Calculated properties

With LDA, we obtain for CdPb4S5 in I4/mmm (on the lattice of CdPb4Se5) a mean electron effective mass of 0.26 m_e.
With r2SCAN+D3(BJ), we obtain for CN6O in No. 62 (remark: doubtful) a mean electron effective mass of 3.07 m_e.
With mBJ, we obtain for BaSnHf2O6 in No. 25 a mean electron effective mass of 0.89 m_e.
With r²SCAN, we obtain for NaAs3O4I2 in No. 38 (at 2 GPa) a mean electron effective mass of 0.31 m_e.
Calculations on GeF4 in No. 15 with vdW-DF-cx yield a mean electron effective mass of 0.80 m_e.
With HISS, we obtain for TaRuFeAl in No. 216 a mean electron effective mass of 0.25 m_e.
With vdW-DF3-opt2, we obtain for Rb2K2AuBr2Cl in P2/m a mean electron effective mass of 0.71 m_e.
With TM, we obtain for CSe2 in No. 136 (remark: doubtful) a mean electron effective mass of 1.06 m_e.
Calculations on cubic Hf3N4 in I-43d (+2.4% uniaxial strain along [111], other dimensions held) with HSE06 yield a mean electron effective mass of 0.39 m_e.
Calculations on K2AgCuTe2 in No. 187 with r²SCAN yield a mean electron effective mass of 0.12 m_e.
With rVV10, we obtain for CoSeCl in No. 12 (remark: doubtful) a mean electron effective mass of 0.68 m_e.
Calculations on C4H8N12S6 in No. 14 with rVV10 yield a mean electron effective mass of 2.59 m_e.